At the r2SCAN+rVV10 level, the hexagonal Zr(0001)/cubic CdS(111)A interface, lattice match 2 shows a d_min (film–substrate) of 2.52 Å and an interfacial dipole of 0.0420 eV.

According to r2SCAN+rVV10, the cubic ScNiSb(110)/cubic ZnS(110) interface has an ideal work of separation (W_sep) of 1.13 J/m^2, a d_min (film–substrate) of 2.28 Å and an interfacial dipole of -0.549 eV.

According to DFT (r2SCAN), SrTa2Sb2O9 (#42) has a mass per unit volume of 7.12 g/cm³, a formation energy ΔE_cp relative to the most competing phases of 33 meV per atom and an energy of cohesion of 6.01 eV/atom.

According to r2SCAN+rVV10 with HSE06 band edges, Fm-3m CaO(100) on P63mc ZnO(11-20), fit 2 has a valence band offset ΔE_v (positive if lower in the substrate) of -0.308 eV and a conduction band offset ΔE_c (positive if lower in the substrate) of 2.48 eV.

According to r2SCAN+rVV10 with HSE06 band edges, orthorhombic Si2CN4(100) grown on cubic PbSe(110) has a valence band offset ΔE_v (positive if lower in the substrate) of -2.02 eV and a conduction band offset ΔE_c (positive if lower in the substrate) of 3.44 eV.

At the r2SCAN+rVV10 with HSE06 band edges level, hexagonal AlN(10-10) grown on layered hexagonal MgMoN2(10-10) shows a valence band offset ΔE_v (positive if lower in the substrate) of -3.50 eV and a conduction band offset ΔE_c (positive if lower in the substrate) of 0.863 eV.

At the r2SCAN+rVV10 level, the hexagonal Ru(10-10)/monoclinic Nb2Se(001) interface shows an ideal work of separation (W_sep) of 2.83 J/m^2, a d_min (film–substrate) of 2.38 Å and a ΔΦ (film relative to the substrate) of 1.19 eV.

At the DFT (r2SCAN) level, ReTi deposited on a-Al2O3 (remark: a learned potential made the glass) shows a vacuum work function of the separated metal slab of 3.48 eV and a work of separation with slabs frozen at the interface geometry of 3.51 J/m^2.